Computed values

1. Pt-Cu-Al compound Pt₂Cu₃Al₄ (P2/m), neutral vacant Pt site (site 2 of 2), 36-atom cell, chemical potentials of the pure elements: MACE-MPA-0 (machine-learned potential) ΔE_f 2.32 eV
2. IrRh2Ni5 (I4/mmm): DFT (r2SCAN) lattice parameter along the a axis 5.177 Å, length of lattice vector c 7.222 Å, crystal density 11.87 g/cc, average nearest-neighbor distance ⟨d_NN⟩ 2.571 Å, avg. distance from Ni to its 12 NNs 2.577 Å
3. indium gallium telluride (InGa₃Te₄) (P6₃mc), substitutional Sn impurity at the Ga site (site 1 of 3), 1/18 substitution: DFT (LDA) (remark: doubtful: it includes the strain energy of another functional's geometry) energy of substitution 0.97 eV
4. chalcopyrite copper aluminium disulphide, substitutional As impurity at the Cu site, 1/10 substitution: HISS calculated largest gap near E_F 2.357 eV, calculated energy of the lowest unoccupied state relative to the highest occupied state 2.357 eV [observed: undoped CuAlS2 (chalcopyrite, I-42d): band gap 3.49 eV (direct)]
5. In₈PAs₇ (Amm2): GW (G0W0 from r²SCAN) calculated largest gap near E_F 0.256 eV, calculated energy of the lowest unoccupied state relative to the highest occupied state 0.256 eV
6. cubic dimagnesium silicide, substitutional Cl impurity at the Si site, 1/16 substitution: DFT (PBEsol) (remark: doubtful) energy of substitution -0.29 eV
7. cotunnite HfO2 (Pnma): rMS-RPBEl median photon energy of the optical transitions 9.117 eV
8. Zr-Cu-Ga compound Zr₄CuGa (P4/mcc), (101) facet, film 8.1 angstroms in thickness: EV93 vacuum work function 3.06 eV
9. titanium nickel phosphide (TiNiP) (Pnma), substitutional Al impurity at the Ni site, 1/8 substitution: r²SCAN+rVV10 (remark: doubtful: it includes the strain energy of another functional's geometry) energy of substitution 1.50 eV
10. lead tin mercury sulfide (Pb₂Sn₂HgS₅) (Cm): hybrid DFT (HSE06) calculated minimum direct energy gap 1.034 eV
11. TaMoSSe3 (P3m1), As substituting for S (next to 3 Mo), 1 in 6: rVV10 energy of substitution 1.73 eV
12. Ga₂SSe₂ (Cc), neutral vacant S site, 30 atoms/cell: r²SCAN+rVV10 calculated largest gap near E_F 1.898 eV, calculated energy of the lowest unoccupied state relative to the highest occupied state 1.898 eV
13. zinc cadmium oxide (ZnCdO₄) (P2₁/c): DD-r²SCANH calculated band gap E_g 4.67 eV
14. Ca-Ru-Zn compound CaRuZn (C2/m), substitutional Mg impurity at the Ca site, 1/12 substitution: hybrid DFT (HSE06) D(E) averaged from about 0.4 eV below to about 0.4 eV above E_F 0.427 states/eV per atom
15. c-boron nitride, substitutional Mn impurity at the B site, 1/27 substitution: mBEEF net spin magnetisation per cell 4 Bohr magnetons
16. lead tin sulfide (Pb₃SnS₄) (P2₁/m), (010) facet, film 6.2 angstroms in thickness: hybrid DFT (HSE06) IP 4.76 eV
17. silver monochloride (R3m), (112̄0) facet, film 6.3 angstroms in thickness: hybrid DFT (HSE06) conduction band minimum below the vacuum level 4.25 eV [observed: AgCl (Fm-3m): electron affinity 3 eV]
18. rubidium platinum selenide (RbPt₂Se₃) (R3̄m), substitutional P impurity at the Se site, 1/12 substitution: PET-MAD-S 1.6 (machine-learned potential) energy of substitution 0.62 eV
19. calcium niobium boride (CaNbB₄), film, in (112̄0) orientation,, t ≈ 8 Å, outermost Ca atoms replaced with Mg: HISS calculated band gap E_g 0.00 eV
20. indium gold cobalt antimonide (In₂AuCoSb₂), film, in (112̄0) orientation,, ≈9-Å-thick layer with the outermost In substituted by Sn, indices in the ordered crystal's lattice basis: DFT (PBEsol) vacuum work function 4.59 eV
21. TaNb2Mo2Si10 (Fmmm): optB88-vdW D(E) averaged from about 0.4 eV below to about 0.4 eV above E_F 0.288 states/eV per atom
22. TiCuGeSi (P4/nmm), (101) surface, 10.0 Å film: DFT (PBEsol) vacuum work function 5.00 eV
23. In4SnTe5 (I4/mmm), (110) surface, 12.4 Å film: HSE12s D(E) averaged from about 0.2 eV below to about 0.2 eV above E_F 0.394 states/eV per atom
24. HfTl2Ga (Fmmm): HSE12s D(E) averaged from about 0.4 eV below to about 0.4 eV above E_F 0.314 states/eV per atom